DFT results

crystal & symmetry & functional & electron effective mass along a [m₀] & effective mass of electrons along the ab-plane normal [m₀] & electron m* (∥ b) [m₀] \\
\hline
Rb$_{2}$Re$_{3}$S$_{6}$ & C2/c & r2SCAN meta-GGA & 1.4 & 1.9 & 4.9 \\